DFT results

Task: estimate the B1WC result for Si6GeC5 (P31m) (strained +3% in shear between [1-100] and [0001]).
Answer: calculated smallest direct gap 2.297 eV

Task: estimate the N12-SX result for Bi2ScAlO6 (R3).
Answer: calculated smallest direct gap 4.341 eV

Q: What does rev-vdW-DF2 give for Ti2Si3C5 (I-4m2)?
A: The calculated smallest direct gap is 0.377 eV.

Task: estimate the Hartree-Fock result for LaCu4In (F-43m) (+2% biaxial strain in the (001) plane, other dimensions held).
Answer: calculated smallest direct gap 3.675 eV